First-principles data

Q: What does r2SCAN+rVV10 give for a single W adatom on Ta(110)?
A: The adatom–Ta bond length (shortest) at the most stable site is 2.48 angstrom, the vertical distance above the outermost atom of the clean surface, at the minimum-energy site is 1.67 angstrom, the Bader partial charge at the energetically preferred site is -0.68 e and the absolute Hirshfeld spin moment of the adatom at its most stable site is 0.00 μB.